Calculations on the Pd8Cu3(001) surface (C2/m) (9.4 Å thick layer) with DFT (PBEsol) yield a density of states within about 0.2 eV of the Fermi level of 1.436 states/eV per atom.

Calculations on the MgBiS2Br(100) surface (C2/m) (6.3 Å thick layer) with DFT (PBEsol) yield a surface energy of 0.48 J/m2.

With BEEF-vdW, we obtain for a neutral interstitial H atom (H(i)) in Sc3Au2CuZn3 (P31m) (27-atom simulation cell, with respect to the elemental phases) (remark: doubtful: it includes the strain energy of another functional's geometry) a formation energy of 0.23 eV.

With r2SCAN+D3(BJ)+SOC, we obtain for the Ta5Ru6Cu(001) surface (Immm) (6.6 Å thick layer) a density of states within about 0.2 eV of the Fermi level of 0.874 states/eV per atom.

Calculations on P substituting for O (PO) in ilmenite-type CaSnO3 (1 of 24 replaced) with DFT-LDA yield a net spin moment of the cell of 1 μB and a largest spin moment on one atom of 0.328 μB.

Calculations on a freestanding sheet of ZnBi2F12 with DFT-LDA yield an ionization potential of 10.43 eV.

Calculations on YScTa2Ir4Sb3P (Pm) with TPSS yield a calculated band gap of 0.83 eV.

With DFT (PBEsol), we obtain for the K2CdCl4(100) surface (C2/m) (17.2 Å thick layer) a surface energy of 0.20 J/m2.

Calculations on Br substituting for Se (BrSe) in CaLaSe2 (I41/amd) (1 of 16 replaced) with DFT (PBEsol) yield a substitution energy of 0.97 eV.

With DFT (r2SCAN), we obtain for a (11-20)-oriented film of SrPdSb (ca. 9 Å thick, in the ordered crystal's own setting, outermost Sb sites occupied by Bi) (remark: doubtful) a density of states within about 0.2 eV of the Fermi level of 0.655 states/eV per atom.

With r2SCAN+SOC, we obtain for the Sr2GaSbP(010) surface (P21/m) (8.8 Å thick layer) (remark: doubtful: it includes the strain energy of another functional's geometry) a surface energy of 0.53 J/m2.

Calculations on N substituting for O (NO) (3-fold site) in Na2MnTeO6 (R3) (1 of 24 replaced) with r2SCAN+rVV10 (remark: doubtful) yield a net spin moment of the cell of 11 μB and a largest spin moment on one atom of 2.640 μB.